r2SCAN meta-GGA predicts that the hcp Ru (11-21)[1-100] symmetrical tilt grain boundary containing Ta (substituting for Ru, 4.77 solute atoms per nm²) has a minimum Ta-Ru distance of 2.54 Å, a q_Bader(Ta solute) of 1.40 e and a change in grain boundary normal expansion with respect to the clean boundary of 0.09 Å.